When the recoil ejection of Hf from the surface of monoclinic-phase HfO2(-111) without adsorbates (kick along the outward normal to the Hf atom, which has 6 Hf-O bonds to the surface and lies 0.91 Å below the highest atom, 1.31 nm² cell at 0 K, one trajectory after a recoil of 17.38 eV) is calculated with r2SCAN molecular dynamics, the force on hafnium directed back towards the surface at 13.65 fs is 6.12 eV/Å, the force on hafnium directed back towards the surface at 25.26 fs is 6.51 eV/Å, the force on hafnium directed back towards the surface at 41.1 fs is 5.87 eV/Å, the force on hafnium directed back towards the surface at 58.99 fs is 5.46 eV/Å, the force on hafnium directed back towards the surface at 78.66 fs is 3.90 eV/Å and the force on hafnium directed back towards the surface at 108.3 fs is 4.36 eV/Å.
We ran HISS on V_O + H near the interface of a-SiO2 on a-InGaZnO4 (0.8 Å into the amorphous InGaZnO4 from interface 1) (remark: one site in one model; shallow levels aren't counted; the passivant doesn't stay bonded at the defect; includes a wider rearrangement of the stack) and found that its q(E_F = E_VBM), a-InGaZnO4 is 3 e and its stable charge q with the Fermi energy at the amorphous InGaZnO4 conduction-band edge is 1 e.
When As on C's site at the single Shockley stacking fault (3,1) on (0001) in SiC in P63mc (4H polytype, Zhdanov numbers counted towards the Si face, charge +1, relative to its cubic site in the bulk on the polar fault's lower-energy side) is calculated with r2SCAN (VASP) (remark: not checked against measurements; uncertain by about 0.005 eV from the potential step across the fault), the site energy at 0.9 Å from the fault center toward the cation face (cubic stacking) is 0.108 eV, the site energy at 1.6 Å from the fault center toward the anion face (cubic stacking) is 0.008 eV, the relative energy of the site with local hexagonal stacking 3.5 Å from the fault midplane on the cation-face side is 0.073 eV, the site energy at 4.1 Å from the fault center toward the anion face (hexagonal stacking) is 0.007 eV and the site energy at 14.2 Å from the fault center toward the anion face (hexagonal stacking) is 0.003 eV.
When the gas-phase ion-pair formation e⁻ + SiMe(SiH3) → Si(SiH3)⁺ + CH3⁻ + e⁻ is calculated with ωB97M-V//ωB97X-D3(BJ) (remark: not checked against measurements), the E_th (thermochemical, 0 K) is 10.56 eV.
We ran r2SCAN+rVV10//rev-vdW-DF2 on the reaction Ru(C6H6)(tmm)(g) + 10 HCOOH(g) → Ru(s) + 20 CO(g) + 16 H2(g) (tmm: trimethylenemethane) (remark: this method missed its lab check, putting depositions too far uphill) and found that its ΔE_elec of reaction is 25.25 eV, its Gibbs reaction energy at 200 °C, all gases at 1 bar each is 4.47 eV, its Gibbs reaction energy at 300 °C, all gases at 1 bar each is 1.01 eV and its Gibbs reaction energy at 400 °C, all gases at 1 bar each is -2.48 eV.
We ran r²SCAN on a Zn atom (bonded to 4 O; 3.56 Å from the defect) at an O vacancy holding one H (charge -1; as H on metal; the missing O was bonded to 4 Zn; nearest metals Zn at 1.8 Å, Zn at 1.8 Å, Zn at 2.2 Å, Zn at 2.7 Å and Zn at 3.3 Å) in amorphous Ga-Zn oxide (Ga:Zn = 1:5) (remark: not checked against measurements; a learned potential made the glass; metals trap two of the electrons, and in HSE06 such forms are almost never as stable as charge +1; without the cell's charged background, about 0.2 eV higher per unit of positive charge; with the core hole its sign may differ) and found that its Zn 1s binding energy shift without final-state effects, relative to the Zn average in the defect-free film is 0.02 eV and its defect-induced initial-state shift in the Zn 1s binding energy of the same atom is 0.16 eV.
We ran PBEsol + Boltzmann transport with a constant mean free path on LaRuSi3 in I4mm, tetragonal (r2SCAN structure) (remark: not checked against measurements) and found that its transverse orbital magnetoresistance Δρ/ρ at Bλ = 100 T nm (averaged over three axes) is 0.55 %, its transverse orbital magnetoresistance Δρ/ρ at Bλ = 1000 T nm (averaged over three axes) is 23 %, its orbital contribution to the longitudinal magnetoresistance at Bλ = 100 T nm, averaged over x, y and z is 0.15 % and its orbital contribution to the longitudinal magnetoresistance at Bλ = 1000 T nm, averaged over x, y and z is 5.6 %.
When an In atom (with a share of the trapped electrons; neighbours O at 2.17, 2.20, 2.38 and 2.52 Å; nearest metal Zn at 2.80 Å; 1.74 Å from the defect) at an O vacancy (charge 0; the missing O was bonded to 1 In, 1 Ga and 2 Zn; nearest metals Zn at 1.7 Å, In at 1.7 Å, Ga at 2.0 Å, Zn at 2.4 Å and Zn at 3.5 Å) in amorphous 2:1:3 indium-gallium-zinc oxide is calculated with r²SCAN (remark: not checked against measurements; a learned potential made the glass; it may ionize in a larger cell; includes a lasting rearrangement of the glass; with the core hole its sign may differ), the In 1s binding energy shift without final-state effects, relative to the In average in the defect-free film is 0.30 eV and the defect-induced initial-state shift in the In 1s binding energy of the same atom is 0.03 eV.
When a Zn–vacancy defect pair (Zn_Si–V_Si) in diamond cubic silicon in Fd-3m, cubic (in its lowest form at each charge) is calculated with r²SCAN, the minimum eigenvalue of the elastic dipole tensor P(q = -1), electron chemical potential at the VBM (positive for a defect that expands the host) is -24.0 eV, the middle eigenvalue of the elastic dipole tensor, charge state -1, E_F at the valence band maximum (positive for lattice expansion) is -13.4 eV and the highest principal component of the elastic dipole tensor, P_max (charge state -1, Fermi level at the valence band maximum, positive for expansion of the host) is -6.4 eV.
We ran GGA-PBEsol on a supported Cu_2 cluster on bare RuAl(110) (lowest flat-lying form) and found that its min. d(Cu–Cu), intracluster is 2.67 Å, its shortest distance to a surface Ru atom is 2.37 Å, its sum of the Bader charges of the cluster atoms is -0.19 e, its Hirshfeld-partitioned net spin moment on the supported cluster is 0.0 Bohr magnetons and its metal–support adhesion energy of the whole cluster, with the free cluster held in its adsorbed shape (positive if bound) is 5.41 eV.
We ran HSE06 ΔSCF on r2SCAN+rVV10 geometries on a C atom (bonded to 2 H, N and C; one of 2 alike) of gaseous diethylamine (HNEt2) (isolated molecule) and found that its C 1s XPS binding energy on the vacuum scale with single-line experimental calibration is 291.27 eV and its carbon 1s core-electron binding energy shift (ΔCEBE) from C bonded to 4 H in gaseous CH4 is 0.43 eV.
We ran r2SCAN+rVV10 on a C atom (bonded to H, N and C; one of 2 alike) of intact adsorbed pyridine on bare non-crystalline InGaZnO4 (coverage 0.86 per nm²) (remark: one small patch, and a learned potential made the glass) and found that its bonded C–H distance is 1.09 Å, its bonded C–N distance is 1.35 Å, its internuclear distance of the carbon-carbon bond is 1.38 Å and its height above the topmost non-hydrogen atom of the adsorbate-free surface is 0.8 Å.
When a Nb antisite on the Al site in niobium trialuminide (Al3Nb) in I4/mmm, tetragonal (the 2b Al site, D022 structure) is calculated with RPBE + defect scattering theory (remark: not checked against measurements; only the initial slope, as a whole at.% may add far less; may not be converged with the cell's size), the direction-averaged residual resistivity per atomic percent in the dilute limit is 136 μΩ cm per at.%.
When an isolated pair of neutral P and Rb atoms (lowest electronic state found, the interaction energy over the bare nuclei's repulsion) is calculated with scalar-relativistic r2SCAN (remark: not checked against measurements), the Coulomb screening function at an internuclear distance of 1.8 Å is 0.00106, the Coulomb screening function at an internuclear distance of 2 Å is 0.000558, the Coulomb screening function at an internuclear distance of 2.2 Å is 0.000261, the Coulomb screening function at an internuclear distance of 2.4 Å is -6.85e-05 and the Coulomb screening function at an internuclear distance of 2.6 Å is -0.000270.
We ran a collision-limit estimate on r2SCAN-D4//PBE0-D3(BJ) on the gas-phase reaction ZnHEt → ZnEt + H (remark: not checked against measurements) and found that its upper bound on log10(k∞/s⁻¹) at 200 °C is -18.3, its upper bound on log10(k∞/s⁻¹) at 300 °C is -12.2 and its upper bound on log10(k∞/s⁻¹) at 400 °C is -7.9.
We ran r2SCAN+rVV10 on Ge on S's site in free-standing monolayer 2H-MoS2 and found that its most stable charge state for E_F at midgap is 0.00 e.